Calculated properties

interstitial Ru in amorphous Hf2Si2O5N2, charge state q = +1, arithmetic mean over cells / HSE06 on r2SCAN geometries (remark: not checked against measurements; a learned potential made the glass; an electronic state is unsure; a lower path may be missing) / overall barrier to travel 10 Å from the most stable position: 2.67 eV
extra Mg atom in amorphous SiO2 with one OH group per six Si, charge state q = +2, arithmetic mean over cells / HSE06 on r2SCAN geometries (remark: not checked against measurements; the glass is a bond-switching model; a lower path may be missing) / overall barrier to travel 10 Å from the most stable position: 1.81 eV
added Ba atom in a-SiN:H (H content 20 at.%), charge state q = 0, arithmetic mean over cells / DD-PBE0 on r2SCAN geometries (remark: not checked against measurements; the glass is a bond-switching model; a lower path may be missing; may be too low, as a lower state was found) / overall barrier to travel 10 Å from the most stable position: 4.05 eV
an extra Rb atom in amorphous Si3N4, charge +1, mean over cells / HSE06 on r2SCAN geometries (remark: not checked against measurements; a learned potential made the glass; the guest binds to a flaw of the glass in some cells; a lower path may be missing) / overall barrier to travel 10 Å from the most stable position: 6.81 eV
interstitial Al in amorphous ZrO2, charge state q = +3, arithmetic mean over cells / DD-PBE0 on r2SCAN geometries (remark: not checked against measurements; a learned potential made the glass; a lower path may be missing) / overall barrier to travel 10 Å from the most stable position: 3.63 eV
single Co atom inserted into an amorphous SiCN:H network with 39 at.% H, charge state q = 0, arithmetic mean over cells / DD-PBE0 on r2SCAN geometries (remark: not checked against measurements; the glass is a bond-switching model) / overall barrier to travel 10 Å from the most stable position: 2.04 eV
interstitial K in amorphous Ta2O5, charge state q = +1, arithmetic mean over cells / HSE06 on r2SCAN geometries (remark: not checked against measurements; a learned potential made the glass; a lower path may be missing) / overall barrier to travel 10 Å from the most stable position: 2.79 eV
an extra Y atom in amorphous Al2O3, charge +3, mean over cells / PBEsol on r2SCAN geometries (remark: not checked against measurements; a learned potential made the glass; a lower path may be missing) / overall barrier to travel 10 Å from the most stable position: 4.67 eV
interstitial Cu in amorphous Si4O5N2, charge state q = 0, arithmetic mean over cells / PBEsol on r2SCAN geometries (remark: not checked against measurements; a learned potential made the glass; charge or spin leaves the guest in some cells; a lower path may be missing) / overall barrier to travel 10 Å from the most stable position: 2.50 eV
added Ru atom in a-SiN:H (H content 20 at.%), charge state q = 0, arithmetic mean over cells / r2SCAN meta-GGA (remark: not checked against measurements; the glass is a bond-switching model; a lower path may be missing; an electronic state is unsure) / overall barrier to travel 10 Å from the most stable position: 3.18 eV
extra In atom in hydrogenated amorphous silicon carbide (SiC:H) with 42% H, charge state q = 0, arithmetic mean over cells / PBEsol on r2SCAN geometries (remark: not checked against measurements; the glass is a bond-switching model; charge or spin leaves the guest in some cells) / overall barrier to travel 10 Å from the most stable position: 1.69 eV
an extra Co atom in hydrogenated amorphous silicon nitride (SiN:H) with 20% H, charge 0, mean over cells / r2SCAN+rVV10 on r2SCAN geometries (remark: not checked against measurements; the glass is a bond-switching model) / overall barrier to travel 10 Å from the most stable position: 2.29 eV
interstitial La in amorphous SiO2, charge state q = +1, arithmetic mean over cells / r2SCAN meta-GGA (remark: this method missed its lab check; a learned potential made the glass; a lower path may be missing; an electronic state is unsure; a saddle is unconfirmed) / overall barrier to travel 10 Å from the most stable position: 2.85 eV
an extra Y atom in organosilicate glass (SiCOH) with two methyl groups to three Si, charge +1, mean over cells / PBEsol on r2SCAN geometries (remark: not checked against measurements; the glass is a bond-switching model; charge or spin leaves the guest in some cells; a lower path may be missing; an electronic state is unsure; a saddle is unconfirmed) / overall barrier to travel 10 Å from the most stable position: 4.24 eV
an extra Li atom in amorphous WO3, charge +1, mean over cells / r2SCAN+rVV10 on r2SCAN geometries (remark: not checked against measurements; a learned potential made the glass) / overall barrier to travel 10 Å from the most stable position: 0.85 eV
interstitial Al in amorphous GeO2, charge state q = +1, arithmetic mean over cells / PBEsol on r2SCAN geometries (remark: not checked against measurements; a learned potential made the glass; a lower path may be missing) / overall barrier to travel 10 Å from the most stable position: 3.58 eV
one K interstitial in porous carbon-doped oxide (SiCOH) with a methyl-to-Si ratio of 2/3, charge state q = +1, arithmetic mean over cells / PBEsol on r2SCAN geometries (remark: not checked against measurements; the glass is a bond-switching model) / overall barrier to travel 10 Å from the most stable position: 0.52 eV
extra Al atom in amorphous SiOₓ with x = 1.75, charge state q = +1, arithmetic mean over cells / DD-PBE0 on r2SCAN geometries (remark: not checked against measurements; the glass is a bond-switching model) / overall barrier to travel 10 Å from the most stable position: 2.22 eV
single Ir atom inserted into an amorphous SiCN:H network with 39 at.% H, charge state q = +1, arithmetic mean over cells / PBEsol on r2SCAN geometries (remark: not checked against measurements; the glass is a bond-switching model; a lower path may be missing) / overall barrier to travel 10 Å from the most stable position: 4.09 eV
interstitial Al in amorphous ZrSiO4, charge state q = +1, arithmetic mean over cells / r2SCAN meta-GGA (remark: not checked against measurements; a learned potential made the glass; charge or spin leaves the guest in some cells; an electronic state is unsure) / overall barrier to travel 10 Å from the most stable position: 3.48 eV
added K atom in a-SiN:H (H content 20 at.%), charge state q = +1, arithmetic mean over cells / HSE06 on r2SCAN geometries (remark: not checked against measurements; the glass is a bond-switching model; the guest binds to a flaw of the glass in some cells) / overall barrier to travel 10 Å from the most stable position: 1.93 eV
an extra Li atom in amorphous SiOₓ with x = 1.75, charge +1, mean over cells / DD-PBE0 on r2SCAN geometries (remark: not checked against measurements; the glass is a bond-switching model) / overall barrier to travel 10 Å from the most stable position: 0.71 eV
added Cu atom in a-SiN:H (H content 20 at.%), charge state q = +1, arithmetic mean over cells / r2SCAN+rVV10 on r2SCAN geometries (remark: not checked against measurements; the glass is a bond-switching model; the guest binds to a flaw of the glass in some cells) / overall barrier to travel 10 Å from the most stable position: 1.45 eV
interstitial K in amorphous La2O3, charge state q = +1, arithmetic mean over cells / PBEsol on r2SCAN geometries (remark: not checked against measurements; a learned potential made the glass; a lower path may be missing; a saddle is unconfirmed) / overall barrier to travel 10 Å from the most stable position: 3.02 eV